DFT results

According to HSE06 on r2SCAN geometries, a Ga atom (bonded to 4 O and 1 H; to 5 O without the defect; 1.92 Å from the defect) at interstitial H (charge -1; as H on metal; nearest metals Ga at 1.5 Å, Ga at 1.9 Å, Ga at 3.1 Å, Ga at 3.6 Å and In at 3.8 Å) in In-Ga-Zn oxide (amorphous, 2:3:1 metal atomic ratio) (remark: such values missed their lab check; a learned potential made the glass; usually not the lowest form at this charge; includes a lasting rearrangement of the glass) has a quadrupole interaction constant C_Q of the ⁷¹Ga nucleus of -27.5 MHz.
At the LAK on r2SCAN geometries level, a Ga atom (bonded to 4 O; to 5 O without the defect; 2.03 Å from the defect) at an O vacancy (charge 0; the missing O was bonded to 3 In and 1 Ga; nearest metals In at 2.0 Å, Ga at 2.0 Å, In at 2.2 Å, In at 2.5 Å and Zn at 3.5 Å) in low-density a-InGaZnO4 model with ρ = 4.75 g·cm⁻³ (remark: such values missed their lab check; a learned potential made the glass) shows a quadrupole interaction constant C_Q of the ⁷¹Ga nucleus of 11.3 MHz.
According to HSE06 on r2SCAN geometries, a Ga atom (bonded to 4 O; 2.55 Å from the defect) at interstitial H (charge +1; as a hydroxyl; nearest metals Ga at 2.4 Å, Ga at 2.5 Å, In at 2.7 Å, Ga at 2.8 Å and Ga at 3.0 Å) in amorphous ternary oxide containing indium and gallium in a mole ratio of 1 to 5 (remark: such values missed their lab check; a learned potential made the glass) has a quadrupole interaction constant C_Q of the ⁷¹Ga nucleus of 17.0 MHz.
According to LAK on r2SCAN geometries, a Ga atom (bonded to 4 O at 1.83 to 1.88 Å) in In-Ga-Zn oxide (amorphous, 4:2:3 metal atomic ratio) (quenched sample no. 2, free of defects) (remark: such values missed their lab check; a learned potential made the glass) has a quadrupole interaction constant C_Q of the ⁷¹Ga nucleus of 6.4 MHz.
At the r²SCAN level, a Ga atom (bonded to 4 O; 2.93 Å from the defect) at an O vacancy (charge 0; the missing O was bonded to 1 In, 1 Ga and 1 Zn; nearest metals In at 1.1 Å, Zn at 1.8 Å, Ga at 2.9 Å, Zn at 3.1 Å and Zn at 3.3 Å) in In-Ga-Zn oxide (amorphous, 1:1:4 metal atomic ratio) (remark: such values missed their lab check; a learned potential made the glass) shows a quadrupole interaction constant C_Q of the ⁷¹Ga nucleus of 23.5 MHz and a quadrupole asymmetry parameter η of 0.37.
At the HSE06 on r2SCAN geometries level, a Ga atom (bonded to 5 O at 1.84 to 2.00 Å) in In-Ga-Zn oxide (amorphous, 1:4:1 metal atomic ratio) (quenched sample no. 2, free of defects) (remark: such values missed their lab check; a learned potential made the glass) shows a quadrupole interaction constant C_Q of the ⁷¹Ga nucleus of 15.5 MHz.
At the HSE06 on r2SCAN geometries level, a Ga atom (bonded to 5 O at 1.85 to 2.13 Å) in Ga2O3 (amorphous) (quenched sample no. 2, free of defects) (remark: such values missed their lab check; a learned potential made the glass) shows a quadrupole interaction constant C_Q of the ⁷¹Ga nucleus of -18.2 MHz.
According to HSE06 on r2SCAN geometries, a Ga atom (with a share of the trapped electrons; neighbours O at 1.95, 1.97, 1.99 and 2.17 Å; nearest metal Ga at 2.48 Å; 2.61 Å from the defect) at interstitial H (charge -1; as a hydroxyl; nearest metals Ga at 2.3 Å, Zn at 2.4 Å, Ga at 2.5 Å, Ga at 2.6 Å and Ga at 2.7 Å) in amorphous ternary oxide containing gallium and zinc in a mole ratio of 5 to 1 (remark: such values missed their lab check; a learned potential made the glass; metals trap two of the electrons, and in HSE06 such forms are almost never as stable as charge +1; includes a lasting rearrangement of the glass) has a quadrupole interaction constant C_Q of the ⁷¹Ga nucleus of 32.9 MHz and a quadrupole asymmetry parameter η of 0.79.
According to r²SCAN, a Ga atom (bonded to 4 O; to 5 O without the defect; 2.25 Å from the defect) at an O vacancy (charge 0; the missing O was bonded to 2 Ga and 1 Zn; nearest metals Zn at 1.5 Å, Ga at 1.6 Å, Ga at 2.3 Å, Ga at 2.5 Å and Ga at 3.4 Å) in In-Ga-Zn oxide (amorphous, 2:1:1 metal atomic ratio) (remark: such values missed their lab check; a learned potential made the glass) has a quadrupole interaction constant C_Q of the ⁷¹Ga nucleus of 23.6 MHz and a quadrupole asymmetry parameter η of 0.56.
According to r²SCAN, a Ga atom (bonded to 4 O; 2.63 Å from the defect) at an O vacancy holding one H (charge -1; as H on metal; the missing O was bonded to 3 In; nearest metals In at 1.7 Å, In at 1.9 Å, In at 2.4 Å, Ga at 3.4 Å and In at 3.4 Å) in amorphous ternary oxide containing indium and gallium in a mole ratio of 1 to 1 (remark: such values missed their lab check; a learned potential made the glass; metals trap two of the electrons, and in HSE06 such forms are almost never as stable as charge +1) has a quadrupole interaction constant C_Q of the ⁷¹Ga nucleus of -16.4 MHz and a quadrupole asymmetry parameter η of 0.56.
According to LAK on r2SCAN geometries, a Ga atom (bonded to 4 O; to 5 O without the defect; 2.49 Å from the defect) at an O vacancy (charge 0; the missing O was bonded to 1 In and 2 Ga; nearest metals In at 1.7 Å, Ga at 1.8 Å, Ga at 2.5 Å, Ga at 3.3 Å and In at 3.4 Å) in amorphous ternary oxide containing indium and gallium in a mole ratio of 2 to 1 (remark: such values missed their lab check; a learned potential made the glass; includes a lasting rearrangement of the glass) has a quadrupole interaction constant C_Q of the ⁷¹Ga nucleus of 21.4 MHz.
At the LAK on r2SCAN geometries level, a Ga atom (bonded to 4 O at 1.80 to 1.89 Å) (the highest in coupling of 4 such) in In-Ga-Zn oxide (amorphous, 1:3:2 metal atomic ratio) (quenched sample no. 4, free of defects) (remark: such values missed their lab check; a learned potential made the glass) shows a quadrupole interaction constant C_Q of the ⁷¹Ga nucleus of -12.1 MHz.